DFT results

Compound, Space group, Functional, Cell volume per atom [A^3/atom]
MgCu2SiSe3Te, Cm, HSE, 23.6
H₃I₆ScY₂, Cm, rVV10, 26.0
As₂Ga₃In₂N₃, Cm, PET-OMAD-S (machine-learned potential), 16.7
Sc2Pt10SiGe, I4/mmm, GGA-PBEsol, 15.6
GeSi₅, R32, SevenNet-l3i5 (machine-learned potential), 21.0
chalcopyrite AgS₂Tl, -, GGA-PBEsol, 24.9
AlYZn, P6̄2m, r²SCAN, 20.1
Tl₂CO₃ (thallium carbonate), C2/m, r²SCAN, 18.1
AlGaMgTe₄, C2, r²SCAN, 32.8
La₄NiPd₂Pt, Pmm2, r²SCAN, 24.9
Br₄Cd₂Cl₄K₃Rb, Amm2, r²SCAN, 32.2
As₄Ga₂In₆PSb₃, Fmm2, MACE-MPA-0 (machine-learned potential), 30.0
Pt8Pd, I4/mmm, r²SCAN, 15.2
NiSbTe, P213, MACE-MPA-0 (machine-learned potential), 21.3
B₂BaO₇Sb₂, R32, HSE, 13.8
LaY2O4I, P4/mmm, SevenNet-l3i5 (machine-learned potential), 19.8